{"formula": "BaMgTl₃", "sg": "I-4m2, No. 119", "case": "wavelength: 250, thickness: 10", "xc": "PBEsol", "minimum plasma frequency over polarization directions [eV]": 3.31, "ratio of the two largest principal plasma energies (smaller/larger)": 1, "spectral reflectance at 250 nm [%]": 62, "plasmonic quality factor −ε_1/ε_2 at 250 nm": 1.18, "CIE L*": 82, "CIELAB a*": 0.00}